DFT results

formula; space group; method; remark; density of states within about 0.4 eV of the Fermi energy [states/eV per atom]; spin polarization near E_F [%]; maximum local spin moment [μ_B]
Fe3MgO5; #63; r2SCAN; not the ground state; 0.285; -99.13; 4.022